Q: What does LAK give for InCsCl₂ (space group Cmcm) ([100]–[001] shear strain: +1.5%)?
A: The calculated smallest direct gap is 2.030 eV.